Simulation summary

* a-InGaZnO4 (low density, 4.75 g/cc), Ga atom (bonded to 4 O; 3.25 Å from the defect) at an O vacancy holding one H (charge +1; as H on metal; the missing O was bonded to 2 In and 1 Ga; nearest metals Ga at 1.8 Å, In at 2.3 Å, In at 2.4 Å, Ga at 3.3 Å and Zn at 3.4 Å): HSE06 on r2SCAN geometries (remark: such values missed their lab check; a learned potential made the glass; the sign means little, as η is near 1) ⁷¹Ga quadrupole coupling constant (C_Q) -14.9 MHz